First-principles data

1. bare W(110), Si atom (bonded to 2 H and N, and to 2 W of the surface; one of 2 alike) of intact adsorbed trisilylamine, coverage 0.88 per nm²: r²SCAN ΔSCF on r²SCAN+rVV10 geometries (remark: not checked against measurements; partly dissociated, with a bond stretched by over 18%; at best metastable, as a reacted form is lower) core-level Si 2p3/2 binding-energy shift (relative to Si bonded to 3 H and N in gaseous SiH3(NSi2H6), after adding the adsorbate-free surface's work function) -1.64 eV, initial-state part of the Si 2p3/2 shift (relative to Si bonded to 3 H and N in gaseous SiH3(NSi2H6), after adding the adsorbate-free surface's work function) 1.41 eV, final-state (screening) part of the Si 2p3/2 shift (relative to Si bonded to 3 H and N in gaseous SiH3(NSi2H6), after adding the adsorbate-free surface's work function) -3.05 eV
2. isolated system of one neutral arsenic atom and one neutral xenon atom, lowest-energy state found, with respect to the isolated atoms: scalar-relativistic MP2 (remark: not checked against measurements) interaction energy (1.4 Å apart) 47.32 eV, interaction energy (1.5 Å apart) 32.89 eV, interaction energy (1.6 Å apart) 22.86 eV, interaction energy (1.8 Å apart) 11.14 eV, interaction energy (2 Å apart) 5.659 eV, interaction energy (2.2 Å apart) 3.188 eV